| Formula | System | Functional | Shortest interfacial H–Rh bond, adsorbate H to surface Rh [angstrom] |
|---|---|---|---|
| atomic H adsorbed on Rh(111) precovered with 9.9 CO per nm² | 1.01 nm² cell | rev-vdW-DF2 | 1.85 |